DFT results

crystal & symmetry & system & functional & remark & result \\
\hline
HfTiN$_{2}$ & #160 & B$_\text{i}$[0], supercell of 28 atoms & r²SCAN & - & largest shift of a host atom 0.293 Å \\
Zn8SeTe7 & P3m1 & Al substituting for Zn (site 5 of 8), 1 in 24 & r²SCAN & doubtful: the k-mesh, or the interpolation on it, may be too coarse & mean distance from the doped site to its 4 nearest neighbours 2.673 Å \\
AlNbO$_{4}$ (010) & #18 & 4.9 Å thick film & SevenNet-l3i5 (machine-learned potential) & - & surface energy 0.83 J/m2 \\
Hf$_{3}$SnSe$_{6}$Te$_{2}$ & - & Br$_\text{Te}$ (next to 3 Hf) in a sheet, 1/6 substitution & HSE & doubtful: it includes the strain energy of another functional's geometry & substitution energy -1.21 eV \\
Sr$_{3}$Mn$_{2}$FeO$_{9}$ & #156 & Mn$_\text{Sr}$[0] (site 3 of 3), supercell of 45 atoms & r2SCAN+rVV10 & - & density of states within about 0.4 eV of the Fermi level 0.148 states/eV per atom; spin polarisation near the Fermi level 65.95 %; net spin moment of the cell 17 μB; largest spin moment on one atom 3.641 μB \\
YbRu$_{2}$Si$_{2}$ & - & (100)-oriented slab, around 8 Å in thickness & TM & - & work function 4.36 eV \\
RhCu$_{5}$ (10$\bar{1}$0) & #155 & 3.8 Å thick film & r2SCAN+SOC & - & density of states within about 0.2 eV of the Fermi level 0.636 states/eV per atom \\
MgScCu$_{4}$ & #216 & Va$_\text{Mg}$[0], vs. pure elements, 48 atoms/cell & r²SCAN & - & formation energy 1.85 eV \\
Pt$_{10}$InGa$_{5}$ & #10 & - & GGA-PBEsol & - & computed band gap 0.00 eV \\
alpha-TiAu & - & Y$_\text{Ti}$, 1/16 substitution & HSE & - & substitution energy 0.77 eV \\
Na$_{3}$B$_{20}$ & #65 & - & HISS & - & density of states within about 0.4 eV of the Fermi level 0.066 states/eV per atom \\
AgGaOS & #14 & - & r²SCAN & - & shortest distance between two atoms 1.863 Å \\